Task: estimate the r²SCAN+rVV10 result for the tetragonal polymorph of ZrO2 (P42/nmc) with germanium replacing 6.25% of the host cations (in-plane cell vectors of the polar phase's (001) plane scaled by -3% biaxial strain, own orientation of lowest energy, one special quasi-random Zr30Ge2O64 cell).
Answer: effective coordination number around Ge 4.0, d_mean(Ge), bond length 1.782 Å, effective coordination number around Zr 6.4, d_mean(Zr), bond length 2.128 Å, effective coordination number around O 3.0 and d_mean(O), bond length 2.092 Å